cubic double perovskite WCdSr<sub>2</sub>O<sub>6</sub> in Fm-3m | r2SCAN+D3(BJ)-ATM (remark: doubtful: it includes the strain energy of another functional's geometry) | E − E(I4/m) 53.83 meV atom⁻¹
VO<sub>2</sub>(R) | PET-OMat-S (machine-learned potential) (remark: doubtful: it relaxed to a cell whose proportions differ from the given one's by over 8%) | E − E(I4/m) -52.06 meV atom⁻¹
cubic PbTiO3 in Pm-3m, started as Pm-3m | PBE | E − E(I4/m) 42.08 meV atom⁻¹
TiZrSr<sub>2</sub>O<sub>6</sub> in Fm-3m | r2SCAN (remark: doubtful: it includes the strain energy of another functional's geometry) | E − E(I4/m) 10.54 meV atom⁻¹